Calculations on a (001) slab of orthorhombic distrontium copper trioxide in Immm (6.3 Å film) with DFT (PBE) (remark: doubtful) yield a N(E) within ~0.2 eV of EF of 0.116 states/eV per atom.

Calculations on a (110) slab of tetragonal RuNiAl2 in P4/mmm (4.2 Å film) with DFT (PBE) yield a N(E) within ~0.2 eV of EF of 0.870 states/eV per atom.